HSE run on SrLaCu2P2 (P-3m1), on the lattice of SrLaPt2P2 finished: density of states within about 0.2 eV of the Fermi energy = 0.314 states/eV per atom
HSE run on Nb10ReNi (I4/mmm) finished: ΔHf = -0.07 eV per atom